DFT results

crystal & symmetry & system & method & remark & formation enthalpy [eV] \\
\hline
GeSb2Se2Te2 & #160 & neutral F interstitial, supercell size: 28 atoms, reference: pure elements & PET-MAD-S 1.6 (machine-learned potential) & doubtful: it includes the strain energy of another functional's geometry & -2.5 \\